Computed values

Formula, Case, Method, Remark, Effective coordination number of Sc, Mean bond length of Sc [Å], Effective coordination number of Hf, Mean bond length of Hf [Å], Effective coordination number of Zr, Mean bond length of Zr [Å]
"P42/nmc tetragonal Hf0.5Zr0.5O2, Sc on 6.25% of cation sites, compensating O vacancies on 1.56% of O sites", "in-plane lattice fixed to the polar phase's (111) plane at -3% biaxial strain, most stable orientation of this phase, one Hf15Zr15Sc2O63 special quasirandom structure", r2SCAN+rVV10, "the tetragonal cell is distorted, and is tetragonal only on average", 6.0, 2.138, 6.4, 2.116, 6.3, 2.131